First-principles data

We ran DFT-PBEsol on N replacing O in scheelite strontium tungsten oxide (doped with 6.25% nitrogen) and found that its total spin magnetic moment of the cell is 1 Bohr magnetons and its largest on-site spin moment is 0.467 Bohr magnetons.
We ran DFT-PBEsol on N replacing O (site 4 of 6) in MgZnO2 (#156) (doped with 5.56% nitrogen) (remark: doubtful: the moment doesn't fit the electron count, so bands are partly filled on this k-mesh) and found that its total spin magnetic moment of the cell is 0.840 Bohr magnetons and its largest on-site spin moment is 0.293 Bohr magnetons.
When P substituting for O in HCdOCl (P63mc) (1 in 8) is calculated with DFT-PBEsol, the total spin magnetic moment of the cell is 1 Bohr magnetons and the largest on-site spin moment is 0.064 Bohr magnetons.
When a neutral Si vacancy in chalcopyrite MgSiN2 (I-42d) (32-atom cell) is calculated with DFT-PBEsol, the total spin magnetic moment of the cell is 4 Bohr magnetons and the largest on-site spin moment is 0.527 Bohr magnetons.
We ran r²SCAN+D3(BJ) on a neutral P vacancy in zinc-blende GaP (F-43m) (32-atom cell) and found that its total spin magnetic moment of the cell is 0.998 Bohr magnetons and its largest on-site spin moment is 0.065 Bohr magnetons.
When Be8SbTe7 (#42) (near configuration) is calculated with SCAN, the total spin magnetic moment of the cell is 0.000 Bohr magnetons and the largest on-site spin moment is 0.000 Bohr magnetons.
When Cd replacing Ga in a sheet of InGaS2 (1 out of 9) is calculated with DFT-r2SCAN, the total spin magnetic moment of the cell is 1 Bohr magnetons and the largest on-site spin moment is 0.079 Bohr magnetons.
When Sb replacing Ge (site 1 of 6) in SnSiGe2 (#156) (1 out of 18) is calculated with DFT-PBE (remark: doubtful), the total spin magnetic moment of the cell is 0.130 Bohr magnetons and the largest on-site spin moment is 0.006 Bohr magnetons.
When a neutral Cd vacancy defect in wurtzite cadmium(II) sulfide (#186) (cell size N_atoms = 36) is calculated with PBE+D3(BJ) (remark: doubtful: the moment doesn't fit the electron count, so bands are partly filled on this k-mesh), the total spin magnetic moment of the cell is 1.25 Bohr magnetons and the largest on-site spin moment is 0.248 Bohr magnetons.
When Ta replacing Hf in HfVO4 (#65) (1 out of 4) is calculated with AM05, the total spin magnetic moment of the cell is 5 Bohr magnetons and the largest on-site spin moment is 1.232 Bohr magnetons.
When Co substituting for Ga in InGaSe2 (R3m) (1 in 7) is calculated with DFT (LDA), the total spin magnetic moment of the cell is 2.011 Bohr magnetons and the largest on-site spin moment is 1.571 Bohr magnetons.
We ran DFT-PBE on Hf replacing Sb in barium metaantimonate (#162) (1 out of 6) and found that its total spin magnetic moment of the cell is 1 Bohr magnetons and its largest on-site spin moment is 0.125 Bohr magnetons.